Computed values

tetragonal BaScSn in I4/mmm, No. 139 by DFT-r2SCAN -> formation energy -0.68 eV per atom
hexagonal TlSc2InS4 in P-6m2, No. 187 by r²SCAN+rVV10 -> formation energy -1.55 eV per atom
tetragonal InSbO4 in I4_1md, No. 109 by r²SCAN+rVV10 -> formation energy -1.75 eV per atom
NbPSe in Immm by DFT-PBE -> formation energy -0.74 eV per atom
monoclinic WMo2O9 in P2_1/m, No. 11 by r²SCAN+rVV10 -> formation energy -2.13 eV per atom
monoclinic KBi2CuTe4 in P2/m, No. 10 by r²SCAN+rVV10 -> formation energy -0.43 eV per atom
triclinic TlCu5Se3 in P1, No. 1 by DFT-r2SCAN -> formation energy -0.16 eV per atom
Pb(AsF6)F3 in C2/c by optB86b-vdW -> formation energy -2.00 eV per atom
rhombohedral NbS2 in R3m, No. 160 by DFT-PBE -> formation energy -1.06 eV per atom [expt.: NbS2 (phase not stated): formation enthalpy = -356 kJ/mol, or -1.23 eV/atom (298.15 K)]
ScAlO3 perovskite in Pnma, No. 62 by PBE0 -> formation energy -3.44 eV per atom
HgTiO3 in R-3c by DFT-r2SCAN -> formation energy -2.08 eV per atom
tetragonal Ta3MnIn2 in P4mm, No. 99 by DFT-r2SCAN -> formation energy 0.12 eV per atom